DFT results

[HSE06] CaScSe2 [P4/mmm], (110) surface, 5.6 Å film: calculated energy band gap = 0.0 eV
[HSE06] InGa2Al3As6 [Pmm2], neutral In-on-As antisite (next to 4 Al), 24-atom cell: calculated HOMO-LUMO gap = 0.000 eV
[HSE06] InVO4-I, Te replacing In (Te_{In}) (site 1 of 2), doped with 12.5% tellurium: lattice constant a = 10.19 angstrom, unit cell dimension b = 9.601 angstrom, unit cell dimension c = 7.015 angstrom, mean dopant-site bond length (CN = 6) = 2.328 angstrom, ΔV_atom/V_atom = 1.259 %
[SG4] YScPt4Al2 [P-6m2, No. 187], neutral Al vacancy (V_{Al}), 32-atom supercell, referenced to the pure elements (remark: doubtful: it includes the strain energy of another functional's geometry): ΔE_f = 3.2 eV
[r2SCAN] LaTi2Ir2 [I4/mmm, No. 139], neutral Ti vacancy (V_{Ti}), supercell of 25 atoms: D(E) averaged from about 0.4 eV below to about 0.4 eV above E_F = 0.873 states/eV per atom
[r2SCAN] ordered MgGeS1.5Te1.5 [Cm, No. 8]: calculated energy band gap = 0.0 eV
[r2SCAN] U2RuC2 [I4/mmm, No. 139], (001) surface plane, 18.5 Å thin film (remark: doubtful): work function Φ = 3.4 eV
[HISS] Ta4Mo, (100) thin film, approximately 11 Å thick, {210} in cubic notation, with niobium replacing the outermost tantalum: D(E) averaged from about 0.2 eV below to about 0.2 eV above E_F = 0.767 states/eV per atom
[r2SCAN] CaCuSb [P63/mmc, No. 194]: ΔH_f = -0.8 eV/atom
[r2SCAN] YCr2O6 [P-31m, No. 162], (10-11) surface plane, 12.7 Å thin film: electron affinity χ = 5.3 eV
[r2SCAN] Na3ScBr6 [P-31c, No. 163], (0001) surface plane, 19.4 Å thin film: electron affinity χ = 4.3 eV
[HSE12s] B19 TiAu martensite, (100) surface plane, 9.2 Å thin film (remark: doubtful: it includes the strain energy of another functional's geometry): surface energy per unit area = 1.5 J m-2